MACE-MPA-0 (machine-learned potential) predicts that Cd3Zn3S5Se [P3m1] has a lowest optical phonon at the zone centre (negative if imaginary) of 26.24 cm⁻¹. PET-OMAD-S (machine-learned potential) gives Sn2PbSi [R3m] a lowest optical phonon at the zone centre (negative if imaginary) of 29.49 cm⁻¹. GGA-PBEsol predicts that Sc2InBN4 [P2/m] has a lowest optical phonon at the zone centre (negative if imaginary) of -101.8 cm⁻¹. GGA-PBEsol predicts that ordered AlP0.5As0.5 [R3m] has a lowest optical phonon at the zone centre (negative if imaginary) of 85.18 cm⁻¹, a mean electronic relative permittivity of 8.898, a long-wavelength refractive index (mean over directions) of 2.983 and a birefringence (extraordinary less ordinary index) of 0.000. PET-OMat-S (machine-learned potential) predicts that BaCd2P2 [P-3m1] has a lowest optical phonon at the zone centre (negative if imaginary) of 65.94 cm⁻¹. MACE-MPA-0 (machine-learned potential) gives MnFe [P4/mmm] ([001] axis strained uniaxially by +2.4%) a lowest optical phonon at the zone centre (negative if imaginary) of 74.69 cm⁻¹. GGA-PBEsol gives zinc-blende ZnS ([111] axis strained uniaxially by +1%) a lowest optical phonon at the zone centre (negative if imaginary) of 275.9 cm⁻¹. SevenNet-0+D3(BJ) (machine-learned potential) gives 3R-GaSe (under biaxial strain of -2% in the (0001) plane) a lowest optical phonon at the zone centre (negative if imaginary) of 41.55 cm⁻¹. GGA-PBE gives HfTi2TaSi4 [Pmmm] a lowest optical phonon at the zone centre (negative if imaginary) of -33.89 cm⁻¹. GGA-PBEsol gives Rh2O3 [R-3c] (+2% biaxial strain in the (0001) plane) a lowest optical phonon at the zone centre (negative if imaginary) of 198.0 cm⁻¹. PET-MAD-S 1.6 (machine-learned potential) gives Ge5Si3 [P3m1] (+1.5% biaxial strain in the (0001) plane, other dimensions held) a lowest optical phonon at the zone centre (negative if imaginary) of 58.49 cm⁻¹. CHGNet 0.3.0 (machine-learned potential) predicts that Heusler Ni2MnSn [Fm-3m] has a lowest optical phonon at the zone centre (negative if imaginary) of 101.6 cm⁻¹. PET-OMat-S (machine-learned potential) gives ScCdInO4 [R3m] (7.5 GPa) a lowest optical phonon at the zone centre (negative if imaginary) of 51.13 cm⁻¹. MACE-MPA-0 (machine-learned potential) gives ordered Cd0.5Hg0.5S [P-4m2] ([110] axis strained uniaxially by +2%) a lowest optical phonon at the zone centre (negative if imaginary) of 34.15 cm⁻¹. MACE-MPA-0 (machine-learned potential) predicts that Mo4InS8 [F-43m] has a lowest optical phonon at the zone centre (negative if imaginary) of 87.31 cm⁻¹. SevenNet-l3i5 (machine-learned potential) gives CsB3C5 [Amm2] a lowest optical phonon at the zone centre (negative if imaginary) of 52.76 cm⁻¹. GGA-PBEsol predicts that zinc-blende CdO (under biaxial strain of -2% in the (110) plane) has a lowest optical phonon at the zone centre (negative if imaginary) of 336.3 cm⁻¹. PET-OMAD-S (machine-learned potential) predicts that Ag3CuBr4 [R-3m] has a lowest optical phonon at the zone centre (negative if imaginary) of 21.66 cm⁻¹. PET-MAD-S 1.6 (machine-learned potential) gives Cd2SeTe [P3m1] (-1.5% biaxial strain in the (11-20) plane, other dimensions held) a lowest optical phonon at the zone centre (negative if imaginary) of 26.08 cm⁻¹. PET-OMAD-S (machine-learned potential) gives In10GaGe [C2] a lowest optical phonon at the zone centre (negative if imaginary) of 18.13 cm⁻¹. MEAM (force field) gives rock-salt NbC [Fm-3m] (under biaxial strain of +1.6% in the (001) plane) a lowest optical phonon at the zone centre (negative if imaginary) of 507.2 cm⁻¹. GGA-PBE gives BaCaLaAsO6 [F-43m] a lowest optical phonon at the zone centre (negative if imaginary) of -157.0 cm⁻¹. PET-OMat-S (machine-learned potential) predicts that Os [P63/mmc] has a lowest optical phonon at the zone centre (negative if imaginary) of 158.9 cm⁻¹. GGA-PBE predicts that CoP4 [Immm] has a lowest optical phonon at the zone centre (negative if imaginary) of -137.7 cm⁻¹. PET-OMAD-S (machine-learned potential) predicts that MgCu6Zn [P4/mmm] has a lowest optical phonon at the zone centre (negative if imaginary) of 121.9 cm⁻¹. MACE-MPA-0 (machine-learned potential) gives KCaHfNbO6 [F-43m] a lowest optical phonon at the zone centre (negative if imaginary) of -179.8 cm⁻¹. GGA-PBEsol predicts that PbBi2TiO6 [R3] (+2% biaxial strain in the (0001) plane) has a lowest optical phonon at the zone centre (negative if imaginary) of 77.20 cm⁻¹, a mean electronic relative permittivity of 7.736, a long-wavelength refractive index (mean over directions) of 2.781 and a birefringence (extraordinary less ordinary index) of -0.241. GGA-PBEsol gives K5AgSe3 [P-62m] (remark: doubtful) a lowest optical phonon at the zone centre (negative if imaginary) of 25.32 cm⁻¹, a mean electronic relative permittivity of 4.337 and a long-wavelength refractive index (mean over directions) of 2.083. EAM (force field) gives NiCuAl [I-4m2] (remark: doubtful) a lowest optical phonon at the zone centre (negative if imaginary) of 191.6 cm⁻¹. MACE-MPA-0 (machine-learned potential) predicts that Ta2NbP3 [Pmc21] has a lowest optical phonon at the zone centre (negative if imaginary) of 34.16 cm⁻¹. GGA-PBEsol predicts that TaSiC2 [P63mc] has a lowest optical phonon at the zone centre (negative if imaginary) of 64.15 cm⁻¹. DFT-LDA gives CdSnS2 [P4mm] a lowest optical phonon at the zone centre (negative if imaginary) of -106.0 cm⁻¹.